Simulation summary

PET-MAD-S 1.6 (machine-learned potential) run on La-123 (Pmmm), (001) plane strained biaxially by +1% finished: volume = 13.9 Å³/atom
DFT (LDA) run on half-Heusler InLiGe (F-43m) (remark: doubtful) finished: density of states within about 0.2 eV of the Fermi level = 0.035 states/eV per atom
DFT (LDA) run on ordered Nb0.5Ta0.5 (Pm-3m) (remark: without LO-TO splitting) finished: top optical phonon = 199 cm-1
PW91 run on D022 niobium trialuminide (I4/mmm), +2.4% [001] uniaxial strain finished: volume = 16.4 Å³/atom